Simulation summary

Calculations on an O atom (bonded to 2 Ga and 1 Zn; to 2 Ga and 2 Zn without the defect; 2.62 Å from the defect) at an O vacancy holding one H (charge +1; as H on metal; the missing O was bonded to 1 In, 1 Ga and 1 Zn; nearest metals Ga at 1.8 Å, Zn at 1.9 Å, In at 2.2 Å, Zn at 3.2 Å and Ga at 3.2 Å) in amorphous InGaZnO4 (cooled at 270 K/ps) with r²SCAN (remark: such values missed their lab check; a learned potential made the glass) yield a C_Q (e²qQ/h) of ¹⁷O of 5.81 MHz and a η (EFG) of 0.33.